Crystal	Case	Method	Remark	Result
GeO2 on Ge(001)	Ge atom (bonded to 1 O at 1.80 Å and 2 Ge at 2.59 to 2.62 Å; 0.0 Å from the defect's centre; 0.3 Å into the Ge from the interface) at a Ge dangling bond (backed by two Ge and one O) (charge -1; 0.3 Å into the Ge from the interface) in a stack	r2SCAN ΔSCF on HSE06 geometries	atoms' shifts narrowly missed their lab check; one small model of the interface	ΔE<sub>B</sub>(Ge 2p) referenced to the mean E<sub>B</sub> inside the Ge without the defect -0.65 eV
diamond-cubic germanium	nearest-neighbor V<sub>Ge</sub>–S<sub>Ge</sub> pair, at the measured lattice, charge 0, atom: Ge with 1 S at 2.42 Å and 3 Ge at 2.45 to 2.48 Å, 2.4 Å from the defect	PBEsol ΔSCF on r2SCAN geometries	such values missed their lab check; the ground state's spin is unsure; one k-point can split like atoms by about 0.3 eV; less sure, as charge may have moved towards the hole	Ge 2p core-electron binding energy shift (ΔCEBE) relative to the pristine lattice 0.51 eV
cubic yttrium oxide	nearest-neighbor Ge<sub>Y</sub>–F<sub>O</sub> pair, charge 0, on the Y site with 6 O at 2.28 Å, atom: Ge with 3 O at 1.95 to 2.04 Å, part of the defect	HSE06 ΔSCF on r2SCAN geometries	such values missed their lab check	Ge 2p core-level binding energy shift relative to substitutional Ge on the Y site in charge state +1 -1.49 eV
pseudomorphic Ge on Si(001)	Ge atom (bonded to 2 Si at 2.41 to 2.57 Å and 2 Ge at 2.44 Å; 4.2 Å from the defect's centre; 0.6 Å into the Ge from the interface) at interstitial H (charge -1; 1.9 Å into the Si from the interface) in a stack	r2SCAN ΔSCF on HSE06 geometries	atoms' shifts narrowly missed their lab check; one small model of the interface	Ge 2p core-level shift relative to the same atom in the defect-free structure -0.64 eV
2H-aluminum nitride	nearest-neighbor Ge<sub>Al</sub>–Ga<sub>Al</sub> pair, charge +1, atom: Ge with 4 N at 1.87 to 1.88 Å, part of the defect	HSE06 ΔSCF on r2SCAN geometries	such values missed their lab check	Ge 2p core-level binding energy shift relative to substitutional Ge on the Al site in charge state +1 -0.03 eV
HfO2 on Ge(001)	Ge atom (bonded to 1 F at 1.82 Å and 3 Ge at 2.42 to 2.58 Å; bonded to the added F; 0.8 Å into the Ge from the interface) at a Ge dangling bond (backed by three Ge) with added F (charge 0; at the interface) in a stack	HSE06 ΔSCF	atoms' shifts narrowly missed their lab check; one small model of the interface	ΔE<sub>B</sub>(Ge 2p) referenced to the mean E<sub>B</sub> inside the Ge without the defect 0.79 eV
4H-silicon carbide	nearest-neighbor Ti<sub>Si</sub>–Ge<sub>Si</sub> pair, 4H polytype, charge 0, on the Si site with 4 C at 1.89 to 1.90 Å and the Si site with 4 C at 1.88 to 1.89 Å, atom: Ge with 4 C at 1.95 to 1.97 Å, part of the defect	HSE06 ΔSCF on r2SCAN geometries	such values missed their lab check	Ge 2p core-level binding energy shift relative to substitutional Ge on the Si site in charge state 0 0.01 eV
pseudomorphic Si0.5Ge0.5 on Si(001)	Ge atom (bonded to 3 Si at 2.39 to 2.48 Å; 2.0 Å from the defect's centre; 7.8 Å into the Si0.5Ge0.5 from the other interface) at a Si vacancy (charge -2; 7.7 Å into the Si0.5Ge0.5 from the interface) in a stack	HSE06 ΔSCF	atoms' shifts narrowly missed their lab check; one small model of the interface; not converged with the cell's size	Ge 2p core-level shift relative to the same atom in the defect-free structure -1.07 eV